compound & system & theory & remark & result \\
\hline
the reaction RhCp(CO)2* → Rh(cyclo[CCHCHCHCH])(CO)2* + H* on Rh(211) precovered with 11.2 H per nm² & 1.78 nm² cell & rev-vdW-DF2 & the barrier may be too low, as DFT didn't follow the whole path; DFT didn't follow the whole path; the saddle is mainly another motion than the bond's breaking & C-H bond length in the transition state (breaking bond) 2.17 Å; ν$_{imag}$ of the transition state (magnitude, slab frozen) 246 cm^-1; net atomic Bader charges summed over the adsorbate in the transition state -0.34 e; ΔE$_{ZPE}$‡ for the forward reaction -0.10 eV \\
*CHCHCC(O)CH2CH2CC + *O → *CCHCC(O)CH2CH2CC + *OH on Ir(100) & - & rev-vdW-DF2 & - & C-H bond length in the transition state (breaking bond) 1.41 Å; H-O separation at the saddle point for the nascent bond 1.22 Å; ν$_{imag}$ of the transition state (magnitude, slab frozen) 1436 cm^-1; net atomic Bader charges summed over the adsorbate in the transition state -1.76 e; ΔE$_{ZPE}$‡ for the forward reaction -0.15 eV \\
dissociation of adsorbed CH$_3$CH into adsorbed CH$_3$C and H on Si/Ti-terminated C54 TiSi$_2$(131) (a < b < c setting) & - & rev-vdW-DF2 & - & C-H bond length in the transition state (breaking bond) 1.64 Å; ν$_{imag}$ of the transition state (magnitude, slab frozen) 1067 cm^-1; net atomic Bader charges summed over the adsorbate in the transition state -1.45 e; ΔE$_{ZPE}$‡ for the forward reaction -0.14 eV \\
the reaction CH2CC* → CHCC* + H* on Al/Cu-terminated θ-CuAl2(101) & - & rev-vdW-DF2 & the surface itself rearranges; the barrier may be far too high, as the path may not begin at the reactant's lowest pose & C-H bond length in the transition state (breaking bond) 1.73 Å; ν$_{imag}$ of the transition state (magnitude, slab frozen) 780 cm^-1; net atomic Bader charges summed over the adsorbate in the transition state -2.03 e; ΔE$_{ZPE}$‡ for the forward reaction -0.22 eV \\